Computed values

Ag₂AlGaO₄ in I4̄, no. 82, neutral Ag vacancy (site 2 of 2), supercell size: 32 atoms
functional: DFT-r2SCAN
average displacement of first-nearest-neighbor atoms away from the defect site: 0.014 Å
greatest distance moved by any host atom: 0.133 Å